Calculated properties

PBE0-D3(BJ)/SMD//B3LYP-D4 gives the aqueous cleavage of the Si-H bond of Si-H on the dimer of a nine-atom cage cut from Si(100) and capped with H (a cluster model of silicon) by HF2⁻ (3 additional explicit H₂O, etchant at 1 mol L⁻¹, alternative pathway (direct, no adduct) rather than the lowest found) (remark: this method missed its lab check) a Gibbs energy of activation at 25 °C taken as the largest increase from the reactants or any preceding minimum of 122.3 kJ/mol.
r²SCAN-D4/SMD//B3LYP-D4 gives the Ge–Si oxidation reaction between HO2⁻ and the Ge(SiH3)2(OH)–SiH3 molecular cluster model of SiGe in aqueous solution (pathway other than the lowest located, oxidation via two or more elementary steps, 3 additional waters treated explicitly, 1 molar etchant) (remark: this method missed its lab check; ωB97M-V's barriers for Ge and SiGe are far above those from measured etch rates) a Gibbs energy of activation at 25 °C taken as the largest increase from the reactants or any preceding minimum of 21.3 kJ/mol.
ωB97M-V/SMD//B3LYP-D4 predicts that the aqueous oxidation of the Ge-Si bond of GeH2(SiH3)-SiH3 (a cluster model of SiGe) by H2O2 (3 further explicit waters, etchant at 1 mol/L, multistep oxidation) (remark: this method missed its lab check; ωB97M-V's barriers for Ge and SiGe are far above those from measured etch rates) has a Gibbs energy of activation at 25 °C taken as the largest increase from the reactants or any preceding minimum of 131.7 kJ/mol, a common logarithm of the transition-state theory (TST) rate per bond per second in 1 molar etchant at 25 °C of -10.3 and a log10 k_Eyring (second order, per bond, k in L mol⁻¹ s⁻¹, dilute limit, 25 °C) of -10.3.
PBE0-D3(BJ)/SMD//B3LYP-D4 predicts that the aqueous oxidation of the Ge-Ge bond of GeH(GeH3)F-GeH3 (a cluster model of germanium) by peracetic acid (3 further explicit waters, etchant at 1 mol/L, an alternative to the lowest path found, one-step oxidation) (remark: this method missed its lab check; ωB97M-V's barriers for Ge and SiGe are far above those from measured etch rates) has a Gibbs energy of activation at 25 °C taken as the largest increase from the reactants or any preceding minimum of 108.1 kJ/mol.
LC-ωPBE-D3(BJ)/SMD//B3LYP-D4 gives the aqueous cleavage of the Si-N bond of Si(NH2)2F-NHSiH3 (a cluster model of silicon nitride) by H3PO4 (no further explicit waters, etchant at 1 mol/L, an alternative to the lowest path found, associative path) (remark: this method missed its lab check; ωB97M-V's Si-N barriers are far below those from measured etch rates) a Gibbs energy of activation at 25 °C taken as the largest increase from the reactants or any preceding minimum of 58.1 kJ/mol.
r²SCAN-D4/SMD//B3LYP-D4 predicts that H3O⁺-mediated Si–N bond hydrolysis in Si(OH)3–NHSi(CH3)3 (SiCN cluster model) in aqueous solution (associative alternative to the lowest reaction path identified, at 1 M etchant with 3 more explicit waters) (remark: this method missed its lab check; the vibrations don't confirm a saddle; ωB97M-V's Si-N barriers are far below those from measured etch rates) has a Gibbs energy of activation at 25 °C taken as the largest increase from the reactants or any preceding minimum of 32.9 kJ/mol.
PBE0-D3(BJ)/SMD//B3LYP-D4 predicts that H3O⁺-mediated Si–O bond hydrolysis in Si(OH)3–OSi(OH)F2 (SiO2 cluster model) in aqueous solution (1 M etchant, 3 more waters treated explicitly, associative channel) (remark: this method missed its lab check; probably too high, as the hydronium must stay beside the bond) has a Gibbs energy of activation at 25 °C taken as the largest increase from the reactants or any preceding minimum of 87.6 kJ/mol and a common logarithm of the transition-state theory (TST) rate per bond per second in 1 molar etchant at 25 °C of -2.6.
LC-ωPBE-D3(BJ)/SMD//B3LYP-D4 predicts that the aqueous cleavage of the Ge-O bond of Ge(OH)3-OSiH3 (a cluster model of SiGe's oxide) by OH⁻ (3 further explicit waters, etchant at 1 mol/L, an alternative to the lowest path found, associative path) (remark: this method missed its lab check) has a Gibbs energy of activation at 25 °C taken as the largest increase from the reactants or any preceding minimum of 36.4 kJ/mol.
r²SCAN-D4/SMD//B3LYP-D4 predicts that In–P bond scission in aqueous In(OH)2(H2O)-PH2, a molecular model of InP, by H2O with the aid of NH3 (extra explicit H2O: 3, etchant: 1 mol/L, reaction type: hydrolysis) (remark: this method missed its lab check; the metal has fewer neighbors than in many solids, so may react far more easily than its film; the metal may hold too few waters; ωB97M-V's barriers on metals are below measured ones) has a Gibbs free energy barrier at 25 °C (largest rise from the reactants or any preceding minimum, including off-path minima) of 88.3 kJ/mol and a common logarithm of the transition-state theory (TST) rate per bond per second in 1 molar etchant at 25 °C of -2.7.
ωB97M-V/C-PCM//B3LYP-D4 predicts that H2PO4⁻ attack on a Ge(OH)3-OGe(OH)3 cluster representing GeO2 with Ge–O bond rupture in aqueous medium (associative alternative to the lowest reaction path identified, at 1 M etchant with 3 more explicit waters) (remark: this method missed its lab check) has a Gibbs energy of activation at 25 °C taken as the largest increase from the reactants or any preceding minimum of 43.3 kJ/mol.
PBE0-D3(BJ)/SMD//B3LYP-D4 predicts that Ga(OH)2(H2O)–AsH2 + H2O (aqueous Ga–As cleavage, GaAs cluster model) (1 further explicit water, in pure water, hydrolysis) (remark: this method missed its lab check; the metal has fewer neighbors than in many solids, so may react far more easily than its film; the metal may hold too few waters; ωB97M-V's barriers on metals are below measured ones) has a Gibbs energy of activation at 25 °C taken as the largest increase from the reactants or any preceding minimum of 67.9 kJ/mol and a base-10 logarithm of the per-bond Eyring rate (s⁻¹) in neat water at 25 °C of 0.9.
PBE0-D3(BJ)/SMD//B3LYP-D4 predicts that the aqueous oxidation of the Si-Si bond of SiH2(OH)-SiH2CH3 (a cluster model of carbon-doped silicon) by peracetic acid (with 3 extra water molecules treated explicitly, 1 mol L⁻¹ etchant, oxidation via a multistep mechanism) (remark: this method missed its lab check) has a Gibbs energy of activation at 25 °C taken as the largest increase from the reactants or any preceding minimum of 69.8 kJ/mol and a common logarithm of the transition-state theory (TST) rate per bond per second in 1 molar etchant at 25 °C of 0.6.
ωB97M-V/SMD//B3LYP-D4 predicts that the aqueous cleavage of the Sn-O bond of Sn(CH3)(OH)2-OSn(OH)2CH3 (a cluster model of a tin-oxo resist) by acetic acid (3 additional explicit waters, etchant concentration 1 mol L⁻¹, via initial coordination of the entering ligand to the metal, not the lowest route located) (remark: this method missed its lab check; rough, as a constrained structure stands in for a saddle; the metal has fewer neighbors than in many solids, so may react far more easily than its film; the metal may hold too few waters; ωB97M-V's barriers on metals are below measured ones; forms with a further bridge, which can be much lower, were left out) has a Gibbs energy of activation at 25 °C taken as the largest increase from the reactants or any preceding minimum of 30.5 kJ/mol.
LC-ωPBE-D3(BJ)/SMD//B3LYP-D4 gives In–N bond cleavage in In(OH)2(H2O)-NHIn(OH)2(H2O) (a cluster model of InN) by F⁻ in aqueous solution (3 extra explicit H2O, [etchant] = 1 M, incoming ligand coordinates to the metal first) (remark: this method missed its lab check; the metal has fewer neighbors than in many solids, so may react far more easily than its film; the metal may hold too few waters; ωB97M-V's barriers on metals are below measured ones; forms with a further bridge, which can be much lower, were left out) a Gibbs energy of activation at 25 °C taken as the largest increase from the reactants or any preceding minimum of 72.6 kJ/mol and a common logarithm of the transition-state theory (TST) rate per bond per second in 1 molar etchant at 25 °C of 0.1.
PBE0-D3(BJ)/SMD//B3LYP-D4 predicts that Si–O bond scission in aqueous Si(OH)F2-OSiH3, a molecular model of SiO2, by H2O with the aid of NH3 (associative alternative to the lowest reaction path identified, at 1 M etchant with 3 more explicit waters) (remark: this method missed its lab check) has a Gibbs energy of activation at 25 °C taken as the largest increase from the reactants or any preceding minimum of 61.6 kJ/mol.
r²SCAN-D4/SMD//B3LYP-D4 predicts that the splitting of the Si–Si bond of the Si model cluster SiH3-SiH3 on reaction with the OH⁻ anion under aqueous conditions (1 M etchant, 3 more waters treated explicitly, associative channel) (remark: this method missed its lab check) has a Gibbs energy of activation at 25 °C taken as the largest increase from the reactants or any preceding minimum of 49.5 kJ/mol and a common logarithm of the transition-state theory (TST) rate per bond per second in 1 molar etchant at 25 °C of 4.1.
r²SCAN-D4/SMD//B3LYP-D4 gives the aqueous cleavage of the Ge-O bond of Ge(OH)3-OSiH3 (a cluster model of SiGe's oxide) by NH2OH (by its O) (3 further explicit waters, etchant at 1 mol/L, associative path) (remark: this method missed its lab check) a Gibbs energy of activation at 25 °C taken as the largest increase from the reactants or any preceding minimum of 48.5 kJ/mol and a common logarithm of the transition-state theory (TST) rate per bond per second in 1 molar etchant at 25 °C of 4.3.
PBE0-D3(BJ)/SMD//B3LYP-D4 gives the aqueous cleavage of the Si-C bond of Si(OH)2F-CH3 (a cluster model of a low-k organosilicate) by acid hydrolysis with H3O⁺ (3 further explicit waters, etchant at 1 mol/L, associative path) (remark: this method missed its lab check; probably too high, as the hydronium must stay beside the bond) a Gibbs energy of activation at 25 °C taken as the largest increase from the reactants or any preceding minimum of 188.3 kJ/mol and a common logarithm of the transition-state theory (TST) rate per bond per second in 1 molar etchant at 25 °C of -20.2.
ωB97M-V/C-PCM//B3LYP-D4 predicts that the aqueous reaction Si(OH)2F-NHSiH3 + HF + H3O⁺ (Si–N cleavage, silicon nitride cluster model) (associative route in 1 M pre-associated etchant with 3 extra explicit solvent waters) (remark: this method missed its lab check; ωB97M-V's Si-N barriers are far below those from measured etch rates) has a Gibbs energy of activation at 25 °C taken as the largest increase from the reactants or any preceding minimum of 35.8 kJ/mol and a lg(k/s⁻¹) per bond from Eyring theory at 25 °C and c(preassociated etchant) = 1 mol/L of 6.5.
PBE0-D3(BJ)/SMD//B3LYP-D4 gives OH⁻ attack on a Sc(OH)F(H2O)-OSc(OH)2(H2O) cluster representing Sc2O3 with Sc–O bond rupture in aqueous medium (extra explicit H2O: 3, etchant: 1 mol/L, reaction type: hydrolysis) (remark: this method missed its lab check; the metal has fewer neighbors than in many solids, so may react far more easily than its film; the metal may hold too few waters; ωB97M-V's barriers on metals are below measured ones; forms with a further bridge, which can be much lower, were left out) a Gibbs energy of activation at 25 °C taken as the largest increase from the reactants or any preceding minimum of 37.4 kJ/mol and a common logarithm of the transition-state theory (TST) rate per bond per second in 1 molar etchant at 25 °C of 6.2.
r²SCAN-D4/SMD//B3LYP-D4 predicts that Si(GeH3)(OH)2–GeH3 + H2O (aqueous Si–Ge cleavage, SiGe cluster model) (microsolvated by 3 additional waters, in pure water, associative channel) (remark: this method missed its lab check; ωB97M-V's barriers for Ge and SiGe are far above those from measured etch rates) has a Gibbs energy of activation at 25 °C taken as the largest increase from the reactants or any preceding minimum of 65.4 kJ/mol and a base-10 logarithm of the per-bond Eyring rate (s⁻¹) in neat water at 25 °C of 1.3.
r²SCAN-D4/SMD//B3LYP-D4 gives the aqueous cleavage of the Ge-N bond of Ge(OH)3-NH2 (a cluster model of the oxidised surface of a nitride of Ge) by H2O2 (keeping its O-O bond) (3 further explicit waters, etchant at 1 mol/L, an alternative to the lowest path found, associative path) (remark: this method missed its lab check) a Gibbs energy of activation at 25 °C taken as the largest increase from the reactants or any preceding minimum of 43.1 kJ/mol.
r²SCAN-D4/SMD//B3LYP-D4 gives the aqueous cleavage of the Si-O bond of Si(OH)3-OH by HF with H3PO4 (3 further explicit waters, etchant at 1 mol/L, its parts already together, associative path) (remark: this method missed its lab check) a Gibbs energy of activation at 25 °C taken as the largest increase from the reactants or any preceding minimum of 48.5 kJ/mol and a lg(k/s⁻¹) per bond from Eyring theory at 25 °C and c(preassociated etchant) = 1 mol/L of 4.3.
r²SCAN-D4/SMD//B3LYP-D4 gives the two-HF pathway for Si–O cleavage in the Si(OSiH3)2F-OSiH3 model of SiO2 in aqueous solution (3 additional explicit water molecules, 1 M preassociated etchant, alternative associative pathway, not the lowest path found) (remark: this method missed its lab check) a Gibbs energy of activation at 25 °C taken as the largest increase from the reactants or any preceding minimum of 56.7 kJ/mol.